Calculated properties

When the Y_Zr–Hᵢ complex in zirconium silicate (ZrSiO₄) in I4₁/amd (charge -1, spin 1/2, about C1 symmetry, nucleus: O with 1 Si at 1.61 Å and 2 Zr at 2.16 to 2.20 Å, 2.16 Å from the atom with the most spin) is calculated with HSE06 (remark: this charge is never the stable one), the ¹⁷O Fermi contact term is 5.58 MHz, the anisotropic part b of the ¹⁷O hyperfine interaction (A∥ = a_iso + 2b) is -2.08 MHz, the local spin population from Voronoi analysis is 0.041 electrons, the atomic s spin population ρs (PAW sphere) is -0.001 electrons and the p-orbital spin population in the atom's PAW sphere is 0.003 electrons. We ran PBE0-D3(BJ)/SMD//B3LYP-D4 on Si-Si bond cleavage in SiF₃-SiH₂OH (a cluster model of silicon) by HF₂⁻ in aqueous solution (3 further explicit waters, etchant at 1 mol/L, associative path) (remark: this method missed its lab check; the change with temperature is unreliable) and found that its base-10 logarithm of the per-bond Eyring rate in s⁻¹ at 80 °C and an etchant concentration of 1 mol L⁻¹ is 2.5. When monoclinic (P21/c) Hf0.5Zr0.5O2 with Mg on 3.12% of the cation sites and compensating vacancies on 1.56% of the O sites (clamped to the polar phase's (001) plane at +1% biaxial strain, in its own lowest orientation, one quasi-random Zr16Hf15MgO63 cell) is calculated with r2SCAN+rVV10 (remark: not checked against measurements), the total energy difference with respect to the Pca2_1 ferroelectric film is -36.8 meV per formula unit. We ran r2SCAN+rVV10 on SiH3(NMe2) adsorbed on bare WC(0001), ending in W (coverage 1.14 per nm², intact) (remark: this method missed its lab check) and found that its adsorption energy, defined as E(adsorbate/surface) − E(surface) − E(free adsorbate) is -3.66 eV. When Pb solute atom at the Σ3 (111) symmetric tilt grain boundary about [11̄0] in fcc Cu (one solute atom per 0.66 nm²) is calculated with RPBE (remark: only its sign in r2SCAN was checked against measurements), the Rice-Wang change in work of separation per solute atom, solute at its most stable site on either fracture surface (negative if embrittling) is -2.05 eV. When an O atom (bonded to 1 In and 2 Ga; to 1 In, 2 Ga and 1 Zn without the defect; 3.58 Å from the defect) at an O vacancy (charge +2; the missing O was bonded to 1 In and 2 Ga; nearest metals In at 2.2 Å, Ga at 2.4 Å, Ga at 3.2 Å, In at 3.7 Å and Ga at 3.8 Å) in amorphous multicomponent oxide with In, Ga and Zn cations in a mole ratio of 3:2:1 is calculated with r2SCAN (remark: not checked against measurements; a learned potential made the glass; without the cell's charged background, about 0.2 eV higher per unit of positive charge; with the core hole its sign may differ), the O 1s binding energy shift without final-state effects, relative to the O average in the defect-free film is 0.29 eV and the O 1s binding energy shift without final-state effects, relative to the same atom in the absence of the defect is -0.34 eV. When gaseous Te2 (name: ditellurium) is calculated with binary-encounter-Bethe (BEB) theory on Hartree-Fock orbitals with an ωB97M-V threshold (remark: not checked against measurements; its ionization threshold is unsure), the electron collisional ionisation rate coefficient in a Maxwellian plasma with kT_e = 2 eV is 1.3e-15 m³/s and the electron collisional ionisation rate coefficient in a Maxwellian plasma with kT_e = 3 eV is 7.2e-15 m³/s. When a 6-atom Zn cluster on θ-TaN(0001), with a full layer of NH in the places of the next N (lowest form found, unreacted with the surface) is calculated with RPBE (remark: the same calculation in r2SCAN+rVV10 missed its lab check; includes a change of depth between the clusters; an idealized termination), the dissociation energy into adsorbed 3-atom and 3-atom clusters is 0.19 eV. When the etch step (*N)2SiF2 + HF(g) + NH3(g) → (*N)SiF3 + *NH + NH3(g) (HF breaking the Si-N back bond, with NH3 as the proton's relay; once the site has reacted with 1 HF) on non-crystalline Si₃N₄ with surface concentrations [NH₂] = 4.3 nm⁻² and [NH] = 4.3 nm⁻² (at the Si that starts bonded to F at 1.59, F at 1.60, N at 1.71 and N at 1.73 Å, whose 1.71 Å bond breaks, 1.16 nm² cell) is calculated with r2SCAN+rVV10 (remark: not checked against measurements; a better way to the gas may need less; its edge-sharing tetrahedra may be unusually reactive; one patch of a glass that a learned potential made; one site of one small amorphous model; the surface is metastable, as it has a lower form), the desorption energy of the gas-phase product is 0.31 eV. We ran RPBE on a Ga dangling bond back-bonded to three N atoms near the SiO₂/GaN(11̄00) interface (0.7 Å into the GaN from interface 2, total charge 0, reaction: Ga• + HF → Ga-F + H) (remark: one path at one site in one model; an end point may not be fully relaxed; not checked against measurements) and found that its energy of the reaction-path starting point relative to the neutral dangling bond and HF at infinite separation is 0.39 eV, its energy of the reaction-path end point relative to the neutral dangling bond and HF at infinite separation is 1.58 eV and its reaction energy referenced to isolated reactants, with the products fully separated is 1.29 eV. We ran HSE06 on r2SCAN geometries on a Ga atom (bonded to 4 O; 3.71 Å from the defect) at an O vacancy (charge +2; the missing O was bonded to 1 In and 2 Ga; nearest metals Ga at 1.9 Å, In at 2.2 Å, Ga at 2.3 Å, Ga at 3.2 Å and Ga at 3.3 Å) in non-crystalline In-Ga oxide of metal composition In:Ga = 1:5 (remark: such values missed their lab check; a learned potential made the glass) and found that its nuclear quadrupole coupling constant C_Q of ⁷¹Ga is -23.1 MHz. When an O atom (neighbours Ga at 1.86 Å (which has 5 O), Zn at 2.08 Å (5 O), In at 2.25 Å (5 O); 3.36 Å from the defect) at an O vacancy with one H 3.2 Å away (charge -1; as H on metal; the missing O was bonded to 3 In and 1 Ga; the metals nearest to the vacant site are Zn at 1.4 Å, In at 1.8 Å, In at 2.3 Å, Ga at 3.0 Å and Ga at 3.5 Å) in a-InGaZnO₄ at a low density of 5.53 g/cm³ is calculated with HSE06 ΔSCF on r2SCAN geometries (remark: not checked against measurements; a learned potential made the glass; metals trap two of the electrons, and in HSE06 such forms are almost never as stable as charge +1; includes a lasting rearrangement of the glass; without the cell's charged background, about 0.2 eV higher per unit of positive charge), the XPS chemical shift ΔEb of the O 1s level relative to its mean in the defect-free film is -1.30 eV.